Fe14CoGa (space group Cmmm) by phonons alone in PBEsol, with the spins held in order, at 300 K -> phonon-limited mean free path of electrons at 300 K 8.1 nm, phonon-limited resistivity at 300 K 17.98 μΩ cm